{"compound": "amorphous SiO2 capped with amorphous Al2O3", "system": "Si atom (bonded to 1 H at 1.48 Å and 3 O at 1.58 to 1.66 Å; bonded to the added H; 0.2 Å into the amorphous Al2O3 from the interface) at an O vacancy with added 2 H (charge 0; 0.8 Å into the amorphous Al2O3 from the interface) in a stack", "method": "HSE06 hybrid DFT", "remark": "one small model of the interface", "IAO partial charge on Si in the ground state [e]": 1.56}